Simulation summary

Task: estimate the HSE06 result for a (001)-oriented potassium hexafluoroarsenate surface (C2/m) (8.4-Å-thick slab).
Answer: computed direct band gap 8.541 eV

Task: estimate the PBEsol result for In6Ga2As5Sb3 (Pm).
Answer: computed HOMO-LUMO gap 0.000 eV

Task: estimate the r2SCAN result for C replacing S (C_S) in 1T-vanadium disulfide (P-3m1) (1/18 substitution) (remark: doubtful: it includes the strain energy of another functional's geometry).
Answer: substitution energy E_sub 3.20 eV

Task: estimate the HSE06 result for a neutral C-site vacancy (v_C) (site 1 of 3) in Ti3V3C5N (P4/mmm) (calculated in a cell of 48 atoms) (remark: doubtful).
Answer: M_tot per cell 2.672 μ_B